compound; space group; system; method; net unpaired spin inside the atomic Voronoi polyhedron [electrons]
diamond cubic elemental silicon; Fd-3m; Tc substitutional, charge 0, spin 1/2, about D2d symmetry, nucleus: Si with 4 Si at 2.35 to 2.36 Å, 3.87 Å from the atom with the most spin, mean of 8 alike; r²SCAN on HSE06 geometries; 0.004
monoclinic hafnium dioxide; -; Ru-on-Hf substitution, charge +2, spin 1, about C1 symmetry, nucleus: Ru with 7 O at 1.85 to 2.13 Å, part of the defect and with the most spin; DD-PBE0 on HSE06 geometries; 1.359
4H-carborundum; -; N at an interstitial site, 4H polytype, charge +2, spin 1/2, about Cs symmetry, nucleus: Si with 3 C at 1.83 to 1.86 Å and 1 N at 1.84 Å, 1.84 Å from the atom with the most spin, mean of 2 alike; r²SCAN on HSE06 geometries; -0.002